Compound & Space group & System & Method & Result \\
\hline
BaPd6Ge4 & P-6m2 & neutral Ge vacancy (10-fold site), 33-atom cell & optB88-vdW & density of electronic states g(E) within roughly 0.4 eV on either side of the Fermi level 0.433 states/eV per atom \\
PtNi2Si3 & R3m, no. 160 & neutral antisite silicon on the platinum sublattice, calculated in a cell of 24 atoms & N12 & density of electronic states g(E) within roughly 0.4 eV on either side of the Fermi level 0.376 states/eV per atom \\
Sc2Cu4AlGa5 & Cmmm & - & r²SCAN+SOC & density of electronic states g(E) within roughly 0.4 eV on either side of the Fermi level 0.277 states/eV per atom \\
Cu5AlP & P4/mmm, no. 123 & neutral hydrogen in an interstitial position, calculated in a cell of 28 atoms & DFT (PBEsol) & density of electronic states g(E) within roughly 0.4 eV on either side of the Fermi level 0.271 states/eV per atom \\
InSb3SeTe5 & R3m & Hg substituting for In, 1 in 4 & r²SCAN+D3(BJ) & density of electronic states g(E) within roughly 0.4 eV on either side of the Fermi level 0.219 states/eV per atom \\
In3Te4 & R-3m, no. 166 & hafnium on the indium site (site 2 of 2), on 1 of 12 sublattice sites & r²SCAN+rVV10 & density of electronic states g(E) within roughly 0.4 eV on either side of the Fermi level 0.254 states/eV per atom \\
Ta2Co & I4/mcm, no. 140 & iridium on the cobalt site, on 1 of 8 sublattice sites & DFT (PBEsol) & density of electronic states g(E) within roughly 0.4 eV on either side of the Fermi level 0.906 states/eV per atom \\
MnPd6Bi & P4/mmm & neutral Pd vacancy (next to 4 Bi and 8 Pd), 32-atom cell & DFT (PBEsol) & density of electronic states g(E) within roughly 0.4 eV on either side of the Fermi level 0.671 states/eV per atom; spin polarization near the Fermi level 9.55 %; net spin magnetisation per cell 18.65 Bohr magnetons; maximum spin magnetic moment on a single atom 3.996 Bohr magnetons \\